We ran r²SCAN on LuCo2Ge2 (No. 139) (uniaxial strain ∥ [001]: -3%) and found that its softest optical mode frequency at q = 0 (negative if unstable) is 109.2 cm⁻¹.